| Crystal | System | Method | Remark | ²⁹Si a_iso [MHz] | Axial component b of the ²⁹Si hyperfine tensor (A∥ = a + 2b) [MHz] |
|---|---|---|---|---|---|
| c-Si | (B_Si–S_Si) defect complex, charge 0, spin 1/2, about C3v symmetry, nucleus: Si with 4 Si at 2.35 to 2.36 Å, 5.58 Å from the atom with the most spin, mean of 3 alike | HSE06 | probably depends on the cell's size; the isotropic part lacks core polarization | -27.4 | -1.03 |